Compound & Space group & Functional & Remark & Energy of mixing from InGaO3 and InAlO3 in the R3c structure [meV/atom] \\
\hline
ordered InAl$_{0.5}$Ga$_{0.5}$O$_3$ & R3, no. 146 & rSCAN & doubtful: it includes the strain energy of another functional's geometry & 2.949 \\